- a-SiO2 (4.1 OH/nm²) bearing O-MoOF3* from O-H* + MoOF4 → O-MoOF3* + HF, reaction MoOF3* + H2 → MoHOF2* + HF, lateral cell area: 1.45 nm²: rev-vdW-DF2//r2SCAN+rVV10 (remark: not checked against measurements; one patch of a glass that a learned potential made; the slab has a lower form) ETS − EIS, with the adsorbed state as initial state (IS) 1.74 eV, ETS relative to the separated reactants 1.63 eV, E(adsorbed products) − E(separated reactants) 1.24 eV, overall energy change of reaction from isolated reactants to isolated products 1.32 eV, ΔE_des (gaseous product) 0.08 eV
- Si(100)-(2×1), with one H on each dimer atom, reaction Si-H* + Ti(NMe2)4 → Si-Ti(NMe2)3* + HNMe2 (ligand exchange on a hydrogen-ended surface), 1.18 nm² cell: ωB97M-V//r2SCAN+rVV10 (remark: not checked against measurements; a lower path may exist) surface reaction barrier from the adsorbed reactant, E_act 0.85 eV, ETS relative to separated reactants 0.09 eV, reverse activation energy from the adsorbed products 0.54 eV, overall barrier height, largest energy difference between any state and a later, higher one, counting desorption 0.85 eV